Relaxed structures from a DFT study of these cases:
- an As vacancy with added 2 H near the interface of Al2O3 on As-terminated In0.5Ga0.5As(001)
- an As vacancy near the interface of Al2O3 on As-terminated In0.5Ga0.5As(001)

They can include metastable forms and reference structures, such as a clean host or a free molecule. Learned potentials proposed many of the starting structures, and made any amorphous part.

A periodic cell (Al58As55Ga24H6In24O81, charge +3), relaxed in HSE06:
248
Lattice="11.849 0 0 0 11.7451 0 -0.5169 -0.4714 31.2563" pbc="T T T"
As 7.958 2.144 0.198
As 4.158 4.753 0.233
As 0.84 0.698 0.278
As 8.097 7.813 0.294
H 5.267 5.782 0.383
As 10.658 4.926 0.487
As 0.681 6.58 0.616
As 9.596 9.753 0.646
As 3.418 9.336 0.659
In 11.802 2.795 1.57
In 5.765 8.783 1.571
Ga 2.628 11.478 1.623
In 5.728 2.946 1.692
Ga 8.531 0.057 1.757
Ga 2.65 5.761 1.948
Ga 8.986 5.995 1.913
In 11.67 8.688 1.944
As 4.103 1.323 3.01
As 10.088 1.438 3.116
As 7.379 4.438 3.118
As 4.212 7.234 3.206
As 7.255 10.218 3.206
As 1.426 4.14 3.301
As 1.403 10.171 3.348
As 10.128 7.342 3.55
In 5.663 -0.045 4.64
Ga 8.694 2.868 4.587
Ga 2.853 2.745 4.679
In 5.729 5.747 4.701
Ga 2.822 8.663 4.696
In 11.593 11.673 4.674
In 11.73 5.679 4.764
Ga 8.644 8.804 4.79
As 1.428 1.328 6.144
As 7.334 1.389 6.084
As 4.154 10.178 6.147
As 4.184 4.226 6.16
As 10.044 4.264 6.157
As 1.465 7.203 6.173
As 7.295 7.254 6.171
As 10.062 10.227 6.206
Ga 8.699 -0.046 7.599
In 5.781 2.803 7.632
In 11.685 2.817 7.597
Ga 2.813 5.716 7.592
Ga 8.698 5.784 7.59
In 5.735 8.727 7.642
In 11.689 8.695 7.593
Ga 2.782 11.606 7.609
As 4.175 1.315 9.083
As 10.087 1.369 9.087
As 1.429 4.289 9.075
As 7.347 4.316 9.084
As 4.162 7.186 9.063
As 10.081 7.236 9.067
As 1.435 10.147 9.095
As 7.374 10.198 9.07
In -0.142 -0.094 10.529
Ga 2.797 2.795 10.494
Ga 8.73 2.858 10.51
In 11.664 5.756 10.516
Ga 2.802 8.632 10.506
Ga 8.74 8.732 10.523
In 5.811 -0.105 10.552
In 5.734 5.75 10.558
As 4.268 10.046 11.934
As 1.436 1.394 12.01
As 7.375 1.429 12.025
As 4.158 4.221 12.015
As 10.102 4.266 12.013
As 1.398 7.211 12.007
As 7.355 7.238 11.989
As 10.124 10.196 12.017
Ga 2.917 -0.165 13.226
Ga 8.819 0.013 13.427
Ga 2.689 5.63 13.391
Ga 8.703 5.746 13.39
In -0.166 2.85 13.535
In -0.152 8.713 13.486
In 5.823 8.66 13.542
In 5.764 2.824 13.552
As 4.107 7.017 14.825
As 1.563 10.268 14.76
As 4.127 1.22 14.859
As 10.037 7.183 14.875
As 7.493 10.297 14.877
As 7.407 4.335 15.022
As 10.191 1.351 15.103
As 1.409 4.268 15.093
Ga 2.836 8.666 16.072
In 5.885 0.002 16.346
Ga 2.372 2.242 16.33
Ga 9.046 8.955 16.259
In 5.642 5.642 16.446
In -0.267 5.801 16.438
In 0.332 0.127 16.456
Ga 8.791 2.888 16.466
As 6.728 7.903 17.442
As 0.84 8.009 17.441
As 4.854 9.482 17.376
As 4.354 3.4 17.604
As 10.953 9.715 17.834
H 8.499 0.346 17.949
As 7.448 1.436 17.973
As 10.042 4.508 18.224
H 4.433 9.512 18.836
H 1.268 7.777 18.877
Al 3.05 4.023 19.432
Al 4.724 1.903 19.627
O 1.44 4.659 19.831
O 6.866 5.913 19.805
O 9.678 11.365 19.827
O 4.701 0.207 19.862
O 0.178 1.946 19.874
Al -0.135 3.768 19.852
Al 8.63 5.697 19.892
Al 6.909 7.855 19.872
O 3.037 2.375 20.23
O 6.918 9.633 20.167
O 8.77 7.469 20.346
Al 10.574 0.951 20.361
Al 7.549 1.76 20.597
O 9.336 2.187 20.635
O 3.811 5.247 20.554
Al 8.349 10.625 20.586
O 5.987 2.677 20.694
Al 5.704 10.872 20.711
Al 1.641 1.472 20.799
Al 5.476 5.772 20.869
H 2.436 10.975 20.998
O 1.597 -0.306 21.109
O 7.186 0.113 21.12
Al 2.129 5.905 21.075
O 5.458 7.542 21.102
O 2.598 7.62 21.414
O 8.776 4.895 21.501
O 11.203 3.888 21.608
O 0.357 6.478 21.57
Al 9.759 8.176 21.656
O 11.41 8.955 21.799
O 11.254 0.505 21.99
Al 9.418 3.315 22.017
Al 4.146 8.334 22.031
O 9.005 9.759 21.979
O 4.642 10.117 22.005
O 6.252 5.062 22.339
Al 1.01 7.99 22.338
Al 0.358 10.561 22.348
O 1.425 2.233 22.409
Al 6.02 3.255 22.429
O 7.757 2.452 22.459
O 1.95 4.855 22.569
Al 0.166 5.111 22.628
O 4.322 2.862 22.825
Al 7.927 5.73 22.838
Al 2.685 3.341 22.987
O 9.07 7.141 23
O 1.712 9.566 23.024
Al -0.19 1.851 23.09
Al 9.494 10.405 23.522
O 10.213 2.801 23.61
Al 4.702 10.997 23.641
O 5.856 0.739 23.705
O 4.01 7.741 23.71
O 11.169 10.663 23.907
O 8.392 -0.087 24.047
Al 7.446 1.471 23.998
O 1.101 7.399 24.036
O 3.507 0.546 24.234
O 8.41 4.714 24.245
O 6.278 3.114 24.3
O 11.432 5.141 24.322
Al 4.654 1.93 24.429
O 6.925 6.67 24.448
O 5.991 9.989 24.406
O 0.421 1.33 24.648
Al 2.404 8.679 24.561
Al 8.606 7.505 24.725
O 8.755 9.257 24.661
O 2.743 3.293 24.777
Al 5.157 7.04 24.84
Al 9.998 4.167 24.881
O 3.653 9.97 24.861
Al 6.657 4.74 25.024
Al 7.516 10.438 25.06
O 4.882 5.318 25.202
Al -0.104 -0.22 25.326
Al 0.65 6.283 25.336
Al 1.496 2.315 25.653
Al 2.992 -0.305 25.768
O 7.842 1.62 25.8
Al 3.399 4.587 25.904
O 1.311 10.725 25.91
O 2.233 5.836 25.982
O 9.508 6.897 26.011
Al 5.182 9.754 26.038
O 4.85 2.125 26.223
O 5.17 7.997 26.317
O 2.113 8.403 26.299
O 10.456 0.266 26.437
O 9.768 3.448 26.455
O 2.447 1.195 26.559
O 0.653 3.439 26.56
Al 9.414 1.702 26.675
Al 6.501 2.436 26.689
O 6.805 4.202 26.685
O 6.957 10.129 26.658
O 0.145 6.824 26.928
O 4.392 11.085 26.901
O 11.045 9.325 27.233
Al 1.043 9.542 27.34
Al 10.393 7.63 27.353
O 3.342 3.845 27.532
Al 1.98 6.96 27.534
Al 3.448 2.052 27.736
Al 10.629 10.923 27.941
Al 5.089 7.59 28.084
Al 0.983 3.626 28.238
O 3.717 6.499 28.238
O 6.846 2.013 28.331
Al 6.697 4.905 28.313
O 8.503 8.419 28.293
Al 7.683 9.959 28.272
O 9.313 1.959 28.421
Al 9.615 3.731 28.356
O 0.46 11.139 28.375
O 6.517 6.635 28.456
O 8.999 11.154 28.55
O 1.709 8.471 28.656
Al 4.737 11.189 28.684
O 1.844 2.143 28.832
O 8.386 4.937 28.782
O 1.548 5.321 28.785
O 4.633 9.147 28.773
O 11.232 4.097 28.869
O 10.285 6.763 28.931
O 4.482 1.314 28.957
Al 3.529 4.903 29.043
O 6.541 11.117 29.043
O 5.378 4.097 29.146
Al 7.918 0.795 29.177
Al 8.406 6.862 29.182
O 2.964 11.047 29.231
Al 1.518 0.425 29.446
Al -0.213 5.731 29.528
Al 2.992 9.283 29.608
Al 5.702 2.385 29.688
H 9.527 9.481 30.476

A periodic cell (Al58As55Ga24H6In24O81, charge +2, net moment 1 μB), relaxed in HSE06:
248
Lattice="11.849 0 0 0 11.7451 0 -0.5169 -0.4714 31.2563" pbc="T T T"
As 7.958 2.154 0.19
As 4.155 4.76 0.223
As 0.845 0.708 0.265
As 8.09 7.806 0.29
H 5.261 5.789 0.397
As 10.626 4.889 0.473
As 0.645 6.549 0.603
As 3.405 9.331 0.648
As 9.584 9.748 0.651
In 11.786 2.781 1.581
In 5.747 8.776 1.575
Ga 2.612 11.469 1.623
In 5.716 2.939 1.682
Ga 8.518 0.05 1.759
Ga 2.631 5.753 1.937
Ga 8.971 5.975 1.908
In 11.655 8.665 1.939
As 4.089 1.316 3.008
As 10.07 1.423 3.126
As 7.359 4.425 3.121
As 4.188 7.225 3.209
As 7.237 10.21 3.209
As 1.411 4.135 3.302
As 1.38 10.157 3.344
As 10.11 7.323 3.548
In 5.638 -0.058 4.647
Ga 8.671 2.853 4.599
Ga 2.837 2.738 4.681
In 5.704 5.731 4.705
Ga 2.796 8.656 4.705
In 11.566 11.647 4.686
In 11.709 5.664 4.775
Ga 8.624 8.782 4.792
As 1.406 1.315 6.136
As 7.307 1.372 6.094
As 4.165 4.213 6.172
As 10.023 4.248 6.167
As 1.44 7.192 6.183
As 7.272 7.236 6.176
As 4.125 10.17 6.16
As 10.032 10.199 6.219
Ga 8.657 -0.08 7.614
In 11.666 2.793 7.606
Ga 2.794 5.71 7.608
Ga 8.672 5.763 7.608
In 11.659 8.67 7.621
Ga 2.747 11.606 7.626
In 5.757 2.784 7.654
In 5.707 8.706 7.65
As 4.142 1.308 9.107
As 10.061 1.333 9.077
As 1.411 4.271 9.075
As 7.325 4.298 9.104
As 4.141 7.176 9.084
As 10.048 7.208 9.096
As 1.401 10.139 9.105
As 7.327 10.17 9.095
Ga 2.783 2.812 10.53
Ga 8.712 2.813 10.511
In 11.644 5.716 10.535
Ga 2.784 8.645 10.526
In 5.739 -0.15 10.586
In 11.64 -0.14 10.552
In 5.711 5.733 10.588
Ga 8.681 8.689 10.56
As 1.395 1.366 11.988
As 7.325 1.397 12.005
As 10.1 4.195 12.018
As 1.39 7.199 11.986
As 7.302 7.213 12.043
As 4.205 10.035 12.02
As 10.051 10.162 12.05
As 4.131 4.24 12.074
Ga 2.839 -0.129 13.29
Ga 8.692 5.674 13.376
Ga 8.657 -0.067 13.454
Ga 2.726 5.741 13.459
In -0.188 8.649 13.459
In -0.138 2.8 13.558
In 5.742 2.785 13.566
In 5.771 8.638 13.648
As 10.036 7.094 14.833
As 1.504 10.204 14.792
As 4.169 1.158 14.896
As 7.399 4.279 15.002
As 4.091 7.065 15.016
As 7.453 10.211 14.997
As 10.079 1.349 15.064
As 1.416 4.292 15.057
In 11.439 11.192 16.202
Ga 2.716 2.557 16.306
Ga 2.844 8.775 16.291
In 11.535 5.715 16.436
Ga 8.832 8.578 16.374
Ga 8.68 2.818 16.526
In 5.861 5.753 16.525
In 5.653 11.407 16.512
As 0.773 7.877 17.471
As 6.714 7.996 17.451
As 4.561 3.572 17.673
As 10.737 9.385 17.928
H 8.402 0.255 17.981
As 7.336 1.335 17.974
As 4.058 9.967 18.056
H 2.941 11.027 18.122
As 10.022 4.437 18.229
H 1.143 7.618 18.918
Al 3.073 4.088 19.399
Al 4.772 1.993 19.657
O 0.211 1.94 19.85
Al -0.105 3.758 19.837
O 1.45 4.692 19.809
O 6.878 5.904 19.845
Al 6.934 7.857 19.827
O 9.715 11.353 19.834
Al 8.637 5.707 19.863
O 4.699 0.341 20.034
O 3.053 2.448 20.183
O 6.952 9.63 20.169
Al 10.6 0.951 20.354
O 8.807 7.455 20.361
Al 7.56 1.749 20.558
O 9.351 2.176 20.63
O 3.82 5.267 20.58
Al 8.363 10.632 20.589
O 6.053 2.755 20.7
Al 5.688 10.849 20.652
Al 1.699 1.478 20.754
H 2.406 10.949 20.841
Al 5.491 5.789 20.895
O 1.605 -0.302 21.058
O 7.196 0.112 21.109
Al 2.138 5.921 21.076
O 5.476 7.55 21.112
O 2.598 7.63 21.42
O 8.822 4.893 21.487
O 11.249 3.848 21.614
O 0.356 6.485 21.577
Al 9.782 8.184 21.651
O 11.431 8.972 21.787
O 11.283 0.525 21.985
Al 9.431 3.304 22.007
Al 4.158 8.354 22.002
O 9.028 9.765 21.984
O 4.664 10.12 22.003
Al 1.02 8.005 22.334
Al 0.382 10.582 22.326
O 1.484 2.224 22.375
Al 6.072 3.278 22.438
O 6.286 5.087 22.377
O 7.789 2.458 22.477
O 1.959 4.859 22.564
Al 0.177 5.111 22.622
O 4.366 2.88 22.817
Al 7.975 5.74 22.806
Al -0.152 1.896 23.046
Al 2.723 3.35 22.957
O 9.099 7.152 23.008
O 1.725 9.586 23.019
Al 9.519 10.41 23.521
O 10.234 2.817 23.609
Al 4.727 11.013 23.612
O 5.889 0.749 23.73
O 4.016 7.768 23.701
O 11.192 10.679 23.898
Al 7.482 1.475 23.997
O 1.112 7.42 24.035
O 8.42 -0.081 24.054
O 3.533 0.571 24.22
O 8.431 4.746 24.24
O 6.301 3.133 24.317
O -0.4 5.155 24.319
Al 4.687 1.948 24.421
O 6.006 9.993 24.395
O 6.94 6.703 24.477
Al 2.429 8.698 24.538
O 0.446 1.366 24.617
Al 8.621 7.513 24.726
O 8.777 9.266 24.667
O 2.764 3.32 24.756
Al 5.171 7.076 24.829
Al 10.012 4.18 24.868
O 3.669 9.999 24.85
Al 6.672 4.784 25.001
Al 7.531 10.442 25.046
O 4.891 5.351 25.187
Al -0.08 -0.18 25.298
Al 0.663 6.302 25.327
Al 1.517 2.344 25.629
Al 3.01 -0.276 25.747
O 7.875 1.646 25.796
Al 3.415 4.613 25.882
O 1.326 10.762 25.902
O 2.249 5.863 25.976
O 9.529 6.919 26.017
Al 5.19 9.782 26.021
O 4.868 2.146 26.222
O 5.17 8.027 26.314
O 2.13 8.434 26.283
O 10.491 0.302 26.428
O 2.465 1.224 26.541
O 0.676 3.46 26.549
O 9.789 3.477 26.453
O 6.967 10.153 26.649
Al 9.442 1.731 26.669
Al 6.526 2.475 26.659
O 6.818 4.242 26.669
O 0.168 6.845 26.928
O 4.399 11.107 26.896
O 11.065 9.349 27.229
Al 10.418 7.655 27.345
Al 1.064 9.574 27.323
O 3.362 3.873 27.515
Al 2.008 6.996 27.512
Al 3.48 2.078 27.706
Al 10.653 10.953 27.925
Al 5.105 7.621 28.076
Al 1.003 3.645 28.227
O 3.733 6.529 28.234
O 6.866 2.054 28.311
Al 6.711 4.934 28.297
O 8.512 8.452 28.301
Al 7.698 9.991 28.258
O 9.335 1.987 28.418
Al 9.632 3.761 28.35
O 6.532 6.664 28.447
O 0.482 11.164 28.37
O 9.018 11.185 28.53
O 1.731 8.502 28.641
Al 4.754 11.216 28.673
O 1.866 2.166 28.822
O 8.4 4.968 28.77
O 1.572 5.34 28.778
O 4.652 9.175 28.779
O 4.5 1.341 28.942
O 11.253 4.128 28.857
O 10.303 6.792 28.925
Al 3.544 4.927 29.027
O 6.559 11.152 29.029
O 5.392 4.13 29.139
Al 7.936 0.829 29.157
Al 8.417 6.887 29.171
O 2.986 11.075 29.24
Al 1.54 0.452 29.438
Al -0.18 5.765 29.495
Al 3.009 9.308 29.604
Al 5.72 2.413 29.666
H 9.508 9.486 30.48

A periodic cell (Al58As55Ga24H6In24O81, charge +1), relaxed in HSE06:
248
Lattice="11.849 0 0 0 11.7451 0 -0.5169 -0.4714 31.2563" pbc="T T T"
As 0.908 0.745 0.232
As 7.952 2.077 0.241
As 4.166 4.748 0.229
As 8.116 7.769 0.271
As 10.682 4.901 0.416
H 5.272 5.78 0.389
As 0.694 6.561 0.51
As 9.597 9.717 0.646
As 3.455 9.366 0.654
In 11.821 2.799 1.548
In 5.796 8.764 1.549
Ga 2.659 11.509 1.598
In 5.732 2.977 1.691
Ga 8.531 0.035 1.75
Ga 2.643 5.774 1.908
Ga 9.016 5.985 1.87
In 11.701 8.667 1.886
As 4.114 1.352 3.013
As 10.099 1.437 3.096
As 7.398 4.457 3.109
As 4.206 7.247 3.186
As 7.25 10.218 3.204
As 1.422 4.168 3.285
As 1.403 10.187 3.306
As 10.152 7.34 3.515
In 5.666 -0.026 4.635
Ga 8.708 2.882 4.571
In 11.602 -0.059 4.658
Ga 2.856 2.787 4.668
In 5.735 5.774 4.684
Ga 2.822 8.698 4.673
In 11.734 5.699 4.766
Ga 8.661 8.814 4.759
As 1.417 1.374 6.122
As 7.327 1.424 6.072
As 4.139 10.219 6.144
As 4.178 4.275 6.156
As 10.037 4.294 6.154
As 1.458 7.248 6.161
As 7.29 7.294 6.156
As 10.048 10.255 6.191
Ga 2.768 -0.071 7.601
Ga 8.677 -0.015 7.593
In 5.776 2.847 7.625
In 11.682 2.856 7.601
Ga 2.807 5.778 7.594
Ga 8.684 5.825 7.585
In 11.675 8.734 7.59
In 5.731 8.772 7.64
As 4.15 1.393 9.082
As 10.059 1.413 9.07
As 1.411 4.358 9.071
As 7.326 4.373 9.079
As 4.14 7.259 9.07
As 10.05 7.292 9.065
As 1.401 10.224 9.069
As 7.339 10.26 9.088
In 11.654 -0.053 10.53
Ga 2.795 2.899 10.514
Ga 8.708 2.907 10.505
In 11.629 5.811 10.524
Ga 2.772 8.743 10.496
Ga 8.705 8.785 10.545
In 5.753 -0.041 10.574
In 5.711 5.81 10.563
As 1.387 1.468 11.966
As 7.324 1.511 12.014
As 10.073 4.309 12.013
As 1.347 7.333 11.962
As 7.307 7.309 11.994
As 4.182 10.154 11.975
As 10.089 10.253 12.049
As 4.136 4.33 12.059
Ga 2.827 -0.021 13.274
Ga 8.725 0.069 13.426
Ga 2.682 5.848 13.382
Ga 8.661 5.794 13.384
In -0.14 2.922 13.532
In -0.175 8.767 13.537
In 5.761 2.914 13.603
In 5.768 8.752 13.554
As 4.086 1.33 14.865
As 4.025 7.246 14.878
As 9.97 7.228 14.871
As 1.531 10.361 14.864
As 7.402 10.37 14.881
As 1.371 4.485 14.983
As 7.336 4.5 15.042
As 10.084 1.507 15.058
Ga 2.709 2.838 16.259
Ga 8.741 8.836 16.291
Ga 2.897 8.896 16.326
In 11.459 11.39 16.269
In 5.638 -0.126 16.394
Ga 8.684 3.033 16.52
In 5.501 5.807 16.486
In 11.509 5.854 16.473
H 1.611 2.084 17.126
As 0.761 8.035 17.483
As 6.594 8.008 17.51
As 4.584 3.618 17.609
H 8.451 0.388 17.726
As 7.332 1.414 17.782
As 10.667 9.53 17.907
As 4.74 9.629 17.893
As 10.056 4.497 18.246
H 1.895 0.083 18.674
H 1.062 7.777 18.943
Al 3.055 3.901 19.361
O 9.613 -0.29 19.735
O 1.447 4.592 19.734
O 0.043 1.839 19.842
Al -0.095 3.635 19.844
O 6.918 5.866 19.807
Al 6.943 7.797 19.911
Al 1.605 0.86 20.022
Al 8.674 5.674 19.979
Al 7.463 1.705 20.233
O 6.97 9.558 20.216
O 4.53 0.249 20.331
O 2.797 2.321 20.268
O 8.815 7.448 20.383
Al 10.431 0.998 20.482
O 9.153 2.286 20.503
O 3.847 5.089 20.531
Al 8.35 10.628 20.526
O 6.041 2.709 20.703
Al 5.651 10.748 20.651
Al 4.448 1.859 20.768
Al 5.494 5.692 20.841
O 7.14 0.113 20.952
Al 2.16 5.764 21.02
O 5.463 7.456 21.067
O 1.131 -0.134 21.371
O 2.654 7.446 21.396
O 11.208 3.74 21.576
O 8.786 4.909 21.6
O 0.406 6.311 21.579
Al 9.855 8.195 21.674
O -0.292 8.819 21.84
O 9.16 9.829 21.876
Al 9.349 3.258 22.005
Al 4.156 8.25 22.014
O 4.753 9.964 22.036
O 10.507 0.717 22.269
Al 6.136 3.267 22.442
O 6.254 5.064 22.366
Al 1.101 7.778 22.372
Al 0.651 10.335 22.392
O 4.316 2.626 22.455
O 2.014 4.73 22.503
O 7.775 2.501 22.605
Al 0.203 4.917 22.615
Al 7.928 5.829 22.916
Al 2.743 3.25 22.972
O 9.266 7.115 22.982
O 1.943 9.326 23.023
Al 9.729 10.802 23.228
Al 11.435 1.813 23.319
O 1.258 2.431 23.379
Al 4.784 10.923 23.59
O 5.881 0.716 23.719
O 10.103 2.956 23.661
O 4.112 7.662 23.721
O 11.396 10.662 23.823
O 8.464 -0.022 24.007
Al 7.47 1.437 23.993
O 1.247 7.233 24.073
O 3.546 0.464 24.151
O 7.084 6.989 24.226
O 6.086 3.11 24.284
O -0.393 5.11 24.304
O 8.308 4.79 24.377
O 6.127 9.982 24.389
Al 4.65 1.869 24.489
O 9.032 9.39 24.516
Al 8.794 7.666 24.618
Al 2.583 8.507 24.559
O 3.269 3.266 24.699
Al 5.397 7.136 24.796
Al 9.961 4.243 24.891
O 3.76 9.912 24.857
O -0.042 1.325 24.996
Al 7.71 10.409 24.971
Al 6.673 4.574 25.102
Al 1.482 2.309 25.278
O 5.117 5.436 25.284
Al 0.811 6.048 25.317
Al -0.146 -0.357 25.402
Al 3.019 -0.359 25.693
O 7.891 1.628 25.788
Al 3.62 4.589 25.878
O 9.573 6.926 25.945
O 1.348 10.69 25.941
O 2.459 5.838 25.953
Al 5.32 9.799 26.006
O 2.464 1.242 26.308
O 4.953 1.915 26.287
O 0.963 3.612 26.281
O 5.334 8.042 26.324
O 2.217 8.377 26.312
O 9.858 3.404 26.437
O 10.311 -0.01 26.484
Al 9.517 1.617 26.598
O 7.109 10.212 26.604
Al 6.566 2.28 26.776
O 6.814 4.043 26.751
O 0.288 6.663 26.896
O 4.414 11.056 26.888
Al 10.579 7.498 27.241
O 11.139 9.2 27.261
Al 1.129 9.497 27.342
O 3.513 3.804 27.489
Al 2.128 6.929 27.483
Al 3.494 1.985 27.569
Al 1.097 3.611 28.014
Al 10.622 10.771 27.994
Al 5.2 7.566 28.059
O 3.827 6.47 28.242
Al 9.687 3.662 28.291
Al 7.689 9.97 28.268
O 9.374 1.887 28.362
O 6.904 1.965 28.432
Al 6.754 4.798 28.353
O 6.582 6.532 28.442
O 8.403 8.416 28.369
O 0.459 11.071 28.383
O 1.854 2.081 28.635
O 11.34 4.051 28.702
O 1.668 5.244 28.723
O 1.776 8.397 28.656
O 9.047 11.069 28.722
Al 4.75 11.168 28.656
O 8.461 4.863 28.758
O 10.332 6.708 28.831
O 4.696 9.104 28.79
O 4.459 1.286 28.918
Al 3.61 4.85 29.004
O 6.546 11.118 29.025
Al 8.436 6.819 29.105
Al 8.001 0.756 29.217
O 5.431 4.043 29.226
O 2.971 10.994 29.181
Al 1.543 0.407 29.357
Al -0.116 5.678 29.384
Al 3.051 9.234 29.588
Al 5.68 2.305 29.704
H 9.494 9.453 30.473

A periodic cell (Al58As55Ga24H6In24O81, net moment 1 μB), relaxed in HSE06:
248
Lattice="11.849 0 0 0 11.7451 0 -0.5169 -0.4714 31.2563" pbc="T T T"
As 0.911 0.749 0.223
As 7.943 2.077 0.23
As 4.162 4.745 0.217
As 8.112 7.766 0.264
As 10.67 4.888 0.404
H 5.267 5.777 0.383
As 0.682 6.55 0.501
As 3.452 9.366 0.646
As 9.592 9.715 0.642
In 11.815 2.794 1.55
In 5.787 8.759 1.554
Ga 2.652 11.506 1.599
Ga 8.527 0.033 1.749
In 5.723 2.974 1.691
Ga 2.636 5.766 1.901
Ga 9.01 5.978 1.862
In 11.695 8.658 1.885
As 4.106 1.347 3.013
As 10.091 1.433 3.096
As 7.39 4.454 3.106
As 4.196 7.239 3.183
As 7.244 10.217 3.202
As 1.415 4.166 3.284
As 1.395 10.182 3.303
As 10.144 7.332 3.511
In 5.658 -0.032 4.642
Ga 8.699 2.877 4.576
In 11.593 -0.065 4.665
Ga 2.845 2.781 4.673
In 5.725 5.768 4.69
Ga 2.812 8.692 4.678
In 11.726 5.694 4.774
Ga 8.654 8.807 4.763
As 1.404 1.37 6.125
As 7.317 1.42 6.075
As 4.129 10.212 6.146
As 4.168 4.267 6.158
As 10.027 4.288 6.157
As 1.448 7.243 6.166
As 7.28 7.291 6.156
As 10.039 10.247 6.194
Ga 2.752 -0.081 7.611
Ga 8.667 -0.022 7.604
In 5.761 2.837 7.639
In 11.669 2.85 7.618
Ga 2.794 5.768 7.607
Ga 8.674 5.821 7.594
In 11.665 8.727 7.607
In 5.721 8.767 7.653
As 4.13 1.382 9.087
As 10.05 1.402 9.079
As 1.397 4.352 9.084
As 7.314 4.367 9.08
As 4.128 7.25 9.074
As 10.039 7.284 9.072
As 1.391 10.216 9.081
As 7.326 10.257 9.095
Ga 2.771 2.88 10.536
Ga 8.691 2.898 10.516
Ga 2.759 8.725 10.519
In 11.644 -0.062 10.557
In 5.73 -0.05 10.592
In 5.699 5.803 10.576
In 11.62 5.814 10.551
Ga 8.7 8.786 10.561
As 1.376 1.45 11.995
As 7.306 1.5 12.014
As 10.06 4.299 12.016
As 1.324 7.343 11.992
As 7.295 7.307 11.996
As 4.169 10.136 11.99
As 4.116 4.323 12.061
As 10.075 10.246 12.067
Ga 2.788 -0.08 13.322
Ga 2.66 5.838 13.395
Ga 8.653 5.794 13.389
Ga 8.728 0.085 13.454
In -0.197 2.878 13.564
In 5.749 2.908 13.602
In 5.761 8.74 13.58
In -0.176 8.81 13.603
As 4.087 1.307 14.856
As 4.009 7.23 14.893
As 9.966 7.222 14.873
As 7.409 10.35 14.893
As 1.355 4.449 14.98
As 7.31 4.506 15.039
As 1.465 10.405 14.953
As 10.101 1.424 15.095
Ga 2.691 2.792 16.254
Ga 8.786 8.848 16.325
Ga 2.865 8.898 16.317
In 5.633 -0.152 16.392
Ga 8.698 2.999 16.432
In 5.48 5.795 16.514
In 11.511 5.845 16.469
In -0.126 -0.067 16.719
H 1.573 1.986 17.073
As 0.754 8.009 17.501
As 6.577 8.002 17.506
As 4.555 3.583 17.622
H 8.45 0.387 17.696
As 7.334 1.417 17.742
As 10.658 9.49 17.942
As 4.721 9.62 17.907
As 10.046 4.478 18.231
H 1.991 0.12 18.739
H 1.085 7.696 18.946
Al 3.05 3.906 19.375
O 9.605 -0.279 19.722
O 1.444 4.601 19.739
Al -0.102 3.645 19.834
O 6.918 5.85 19.804
O 0.059 1.848 19.872
Al 6.943 7.788 19.897
Al 8.677 5.664 19.961
Al 1.626 0.882 20.073
Al 7.469 1.698 20.178
O 6.969 9.548 20.212
O 4.518 0.266 20.348
O 2.795 2.359 20.356
O 8.8 7.434 20.39
Al 10.43 1.004 20.463
O 9.151 2.286 20.499
O 3.849 5.095 20.538
Al 8.346 10.623 20.499
Al 5.634 10.741 20.602
O 6.068 2.715 20.7
Al 4.471 1.88 20.764
Al 5.501 5.687 20.839
O 7.131 0.113 20.909
Al 2.159 5.776 21.015
O 5.47 7.448 21.071
O 1.139 -0.113 21.414
O 2.654 7.455 21.396
O 11.208 3.746 21.573
O 8.793 4.905 21.592
O 0.407 6.318 21.581
Al 9.854 8.203 21.653
O -0.291 8.826 21.845
O 9.158 9.836 21.862
Al 9.356 3.256 21.997
Al 4.164 8.251 22.002
O 4.752 9.965 22.017
O 10.503 0.71 22.257
Al 6.165 3.269 22.439
O 6.266 5.066 22.37
Al 1.1 7.783 22.372
Al 0.65 10.335 22.4
O 4.353 2.63 22.467
O 2.021 4.741 22.501
O 7.795 2.507 22.622
Al 0.21 4.917 22.609
Al 2.754 3.246 22.924
Al 7.944 5.831 22.899
O 9.272 7.121 22.974
O 1.941 9.33 23.028
Al 9.735 10.824 23.199
Al 11.451 1.808 23.294
O 1.268 2.438 23.351
Al 4.792 10.928 23.568
O 5.894 0.716 23.723
O 10.12 2.948 23.655
O 4.116 7.668 23.715
O 11.39 10.663 23.824
O 8.472 -0.02 24.007
Al 7.48 1.439 23.996
O 3.554 0.471 24.134
O 1.252 7.236 24.073
O 7.09 6.977 24.233
O 6.102 3.117 24.289
O -0.387 5.112 24.299
O 8.327 4.794 24.367
O 6.13 9.977 24.372
Al 4.658 1.881 24.465
O 9.033 9.386 24.51
Al 8.802 7.665 24.61
Al 2.589 8.511 24.552
O 3.264 3.271 24.675
Al 5.401 7.141 24.787
O 3.765 9.92 24.846
Al 9.972 4.235 24.878
O -0.017 1.327 24.972
Al 7.714 10.405 24.953
Al 6.684 4.596 25.083
Al 1.501 2.322 25.248
O 5.117 5.441 25.274
Al 0.817 6.046 25.31
Al -0.138 -0.346 25.392
Al 3.025 -0.349 25.675
O 7.899 1.632 25.79
Al 3.622 4.589 25.856
O 2.466 5.844 25.948
O 9.578 6.934 25.944
O 1.355 10.697 25.934
Al 5.321 9.807 25.988
O 2.469 1.251 26.292
O 4.953 1.928 26.273
O 0.972 3.619 26.262
O 5.335 8.05 26.315
O 2.227 8.385 26.307
O 9.868 3.407 26.433
O 10.329 0.009 26.482
Al 9.521 1.626 26.597
O 7.11 10.218 26.589
O 6.823 4.06 26.736
Al 6.567 2.298 26.757
O 0.295 6.668 26.891
O 4.419 11.064 26.876
Al 10.587 7.506 27.233
O 11.146 9.209 27.255
Al 1.138 9.506 27.334
O 3.514 3.811 27.475
Al 2.137 6.936 27.473
Al 3.5 1.992 27.55
Al 1.105 3.618 27.996
Al 5.205 7.576 28.049
Al 10.63 10.781 27.986
O 3.833 6.48 28.237
Al 9.693 3.672 28.287
Al 6.76 4.809 28.338
Al 7.692 9.98 28.252
O 9.376 1.899 28.361
O 6.905 1.979 28.415
O 6.587 6.542 28.431
O 8.404 8.428 28.365
O 0.466 11.077 28.378
O 1.858 2.088 28.621
O 1.782 8.405 28.649
Al 4.754 11.177 28.642
O 11.349 4.061 28.688
O 8.466 4.874 28.747
O 1.675 5.252 28.711
O 9.05 11.08 28.706
O 10.339 6.719 28.824
O 4.701 9.113 28.782
O 4.461 1.295 28.905
Al 3.619 4.856 28.99
O 6.549 11.13 29.01
Al 8.44 6.829 29.097
Al 8 0.768 29.204
O 5.434 4.055 29.21
O 2.977 11.002 29.173
Al 1.549 0.416 29.35
Al -0.105 5.688 29.368
Al 3.057 9.242 29.581
Al 5.682 2.316 29.691
H 9.491 9.454 30.47
